Computed values

tetragonal Ta3Mo2Rh (P4/mmm)
functional: DFT (r2SCAN)
density of electronic states g(E) within roughly 0.2 eV on either side of the Fermi level: 0.614 states/eV per atom

orthorhombic Si3C2Ge (Pmn21), (110) surface, d_slab = 8.9 Å
functional: DFT (r2SCAN)
density of electronic states g(E) within roughly 0.2 eV on either side of the Fermi level: 0.165 states/eV per atom

orthorhombic CrCo (Pmma), (001) surface, d_slab = 17.2 Å
functional: DFT (r2SCAN)
density of electronic states g(E) within roughly 0.2 eV on either side of the Fermi level: 1.054 states/eV per atom

orthorhombic HfZr2 (Cmcm), (001) surface, d_slab = 7.6 Å
functional: DFT (PBEsol)
density of electronic states g(E) within roughly 0.2 eV on either side of the Fermi level: 1.601 states/eV per atom

tetragonal Y5RuCu4 (P4/mmm), (110) surface, d_slab = 4.8 Å
functional: DFT (r2SCAN)
remark: doubtful
density of electronic states g(E) within roughly 0.2 eV on either side of the Fermi level: 0.771 states/eV per atom

tetragonal Cu3Ge (I4/mmm), (100) surface, d_slab = 11.0 Å
functional: hybrid DFT (HSE06)
remark: doubtful
density of electronic states g(E) within roughly 0.2 eV on either side of the Fermi level: 0.203 states/eV per atom

Mg8Pd2Sn3 (Cmmm), (100) surface, 8.7 Å film
functional: optB86b-vdW
remark: doubtful
density of electronic states g(E) within roughly 0.2 eV on either side of the Fermi level: 0.372 states/eV per atom

monoclinic Rh6CoPt2 (C2/m), (100) surface, d_slab = 16.2 Å
functional: DFT (PBEsol)
density of electronic states g(E) within roughly 0.2 eV on either side of the Fermi level: 1.538 states/eV per atom
spin polarization P close to the Fermi level: 0.62 %
largest atomic spin magnetic moment: 1.853 μ_B

tetragonal Ta2MoSi2 (P4/mbm), (100) surface, d_slab = 9.8 Å
functional: hybrid DFT (HSE06)
density of electronic states g(E) within roughly 0.2 eV on either side of the Fermi level: 0.319 states/eV per atom

rhombohedral MgAg3Ga3 (R-3), (0001) surface, d_slab = 10.4 Å
functional: DFT (PBEsol)
remark: doubtful
density of electronic states g(E) within roughly 0.2 eV on either side of the Fermi level: 0.326 states/eV per atom

trigonal BaSrPd2P2 (P-3m1), (11-20) surface, d_slab = 8.3 Å
functional: DFT (r2SCAN)
density of electronic states g(E) within roughly 0.2 eV on either side of the Fermi level: 0.673 states/eV per atom

tetragonal Sc3Ru2Pt (P4/mmm), (101) surface, d_slab = 12.2 Å
functional: DFT (PBEsol)
density of electronic states g(E) within roughly 0.2 eV on either side of the Fermi level: 0.505 states/eV per atom

cubic Mg2YAg (F-43m)
functional: DFT (PBEsol)
density of electronic states g(E) within roughly 0.2 eV on either side of the Fermi level: 0.598 states/eV per atom
⟨v_F⟩: 4.122 10⁵ m/s
isotropic shear modulus μ (Hill approximation): 25.49 GPa
Hill-averaged Young's modulus: 66.44 GPa
C11: 74.02 GPa
C12: 47.53 GPa

tetragonal Ag2Al (P4/nmm), (110) surface, d_slab = 8.1 Å
functional: DFT (PBEsol)
remark: doubtful
density of electronic states g(E) within roughly 0.2 eV on either side of the Fermi level: 0.350 states/eV per atom

TaNiGa, (110)-oriented film, about 12 Å thick, with indium in place of the outermost gallium
functional: hybrid DFT (HSE06)
density of electronic states g(E) within roughly 0.2 eV on either side of the Fermi level: 0.405 states/eV per atom

hexagonal Rh3Sn (P63/mmc), (10-10) surface, d_slab = 4.8 Å
functional: DFT (LDA)
density of electronic states g(E) within roughly 0.2 eV on either side of the Fermi level: 1.369 states/eV per atom

Hf2Mn3Fe, (10-10) film, about 12 Å thick (on the ordered crystal's own axes)
functional: BLYP
density of electronic states g(E) within roughly 0.2 eV on either side of the Fermi level: 1.117 states/eV per atom
spin polarization P close to the Fermi level: 4.89 %
largest atomic spin magnetic moment: 3.246 μ_B

KCoCl3, (10-10) film, about 12 Å thick (on the ordered crystal's own axes), with Cs for the outermost K
functional: SOGGA
density of electronic states g(E) within roughly 0.2 eV on either side of the Fermi level: 0.845 states/eV per atom
spin polarization P close to the Fermi level: -95.15 %
largest atomic spin magnetic moment: 2.428 μ_B

tetragonal NiAu4Cu5 (P4/mmm), (110) surface, d_slab = 6.2 Å
functional: DFT (r2SCAN)
density of electronic states g(E) within roughly 0.2 eV on either side of the Fermi level: 0.491 states/eV per atom

BaGa2Ge2 (I4/mmm), (100) surface, 8.9 Å film
functional: DFT (PBEsol)
density of electronic states g(E) within roughly 0.2 eV on either side of the Fermi level: 0.404 states/eV per atom

tetragonal CaV2Ga4 (I4/mmm), (101) surface, d_slab = 8.1 Å
functional: rMS-RPBEl
density of electronic states g(E) within roughly 0.2 eV on either side of the Fermi level: 0.625 states/eV per atom

rhombohedral CaPdAgZn (R3m), (11-20) surface, d_slab = 6.6 Å
functional: hybrid DFT (HSE06)
density of electronic states g(E) within roughly 0.2 eV on either side of the Fermi level: 0.333 states/eV per atom

CrRu2 (C2/m)
functional: DFT (PBEsol)
density of electronic states g(E) within roughly 0.2 eV on either side of the Fermi level: 1.022 states/eV per atom

hexagonal Sc3Pt2Ga3 (P-62m)
functional: DFT (LDA)
density of electronic states g(E) within roughly 0.2 eV on either side of the Fermi level: 0.590 states/eV per atom

V2WB6 (P6/mmm), (10-10) surface, 13.6 Å film
functional: DFT (r2SCAN)
remark: doubtful
density of electronic states g(E) within roughly 0.2 eV on either side of the Fermi level: 0.415 states/eV per atom

Sr2PdGa3 (P-6m2)
functional: DFT (PBEsol)
density of electronic states g(E) within roughly 0.2 eV on either side of the Fermi level: 0.616 states/eV per atom
isotropic shear modulus μ (Hill approximation): 25.41 GPa
Hill-averaged Young's modulus: 65.09 GPa
C11: 108.3 GPa
C12: 46.33 GPa
C13: 33.92 GPa

trigonal ZrCo2P2 (P-3m1)
functional: MS-PBEl
density of electronic states g(E) within roughly 0.2 eV on either side of the Fermi level: 0.825 states/eV per atom

monoclinic Au2SnBi2 (P21/m), (010) surface, d_slab = 8.6 Å
functional: DFT (r2SCAN)
remark: doubtful
density of electronic states g(E) within roughly 0.2 eV on either side of the Fermi level: 0.347 states/eV per atom

tetragonal GaSn2Bi (I-42d)
functional: OFR2
density of electronic states g(E) within roughly 0.2 eV on either side of the Fermi level: 0.103 states/eV per atom

YAu2Al2 (I4/mmm), (100) surface, 8.2 Å film
functional: DFT (PBEsol)
remark: doubtful
density of electronic states g(E) within roughly 0.2 eV on either side of the Fermi level: 0.571 states/eV per atom

orthorhombic Ta3W2Mo3 (Immm), (100) surface, d_slab = 6.4 Å
functional: DFT (PBEsol)
remark: doubtful: the cells may differ in a second way, such as a distortion that only some of them made, so their differences needn't come from the stated change
density of electronic states g(E) within roughly 0.2 eV on either side of the Fermi level: 1.191 states/eV per atom

tetragonal MgY2Ga2 (P4/mbm), (100) surface, d_slab = 11.0 Å
functional: vdW-DF3-opt2
density of electronic states g(E) within roughly 0.2 eV on either side of the Fermi level: 0.870 states/eV per atom